* O10Sc2Se2Te (No. 14): r2SCAN+rVV10 bulk modulus 45 GPa